Simulation summary

We ran r²SCANh on a Sb-on-P substitution in F₂O₆P₂Ti [P3̄, no. 147] (1/6 substitution) and found that its calculated widest gap near the Fermi level is 4.374 eV and its calculated gap between filled and empty levels is 4.374 eV.

When marrite (AgAsPbS₃) is calculated with PBEsol, the calculated smallest direct gap is 1.169 eV.